Calculated properties

With r2SCAN+U, we obtain for orthorhombic TiGd2O5 (remark: without LO-TO splitting) a highest Γ-point phonon frequency of 848 cm⁻¹.
Calculations on Heusler AlMnNi2 with r2SCAN, from the optical spectrum yield a Drude plasma frequency of 6.84 eV.
With DFT (r2SCAN), we obtain for orthorhombic La3SiN in Pnma a formation energy of -1.0 eV per atom.
With r2SCAN, from the optical spectrum, we obtain for rhombohedral GeAs3Se6 in R3 a Drude plasma frequency of 1.51 eV.